Q: What does PET-OMat-S (machine-learned potential) give for tetragonal TiNi<sub>2</sub>Pd<sub>2</sub>Cu<sub>3</sub> (space group P4mm, no. 99)?
A: The B<sub>0</sub> is 165 GPa.

Q: What does HSE06 give for tetragonal Ca<sub>2</sub>MgAuN (space group P4/mmm, no. 123) (cell parameters taken from Ca<sub>2</sub>MgZnN)?
A: The B<sub>0</sub> is 56 GPa.

Q: What does SevenNet-l3i5 (machine-learned potential) give for BaPd4O8 (space group R-3m)?
A: The B<sub>0</sub> is 69 GPa.

Q: What does r2SCAN give for Hf2CrZn (space group P4/mmm)?
A: The B<sub>0</sub> is 130 GPa.